{"compound": "Ag2CsI3", "space_group": "Pnma, orthorhombic", "method": "r2SCAN+rVV10", "average on-site harmonic force constant for cesium [N/m]": 20, "average on-site harmonic force constant for silver [N/m]": 41, "average on-site harmonic force constant for iodine [N/m]": 50}